Crystal	Space group	Functional	Calculated electronic band gap [eV]
Cs5GdS4	No. 15	DFT (PBE)	2.02
lead metasilicate	No. 160	HSE06 hybrid DFT	5.01
Be5Ti	No. 191	r2SCAN meta-GGA	0.00
As2Pa	No. 129	DFT (PBEsol)	0.00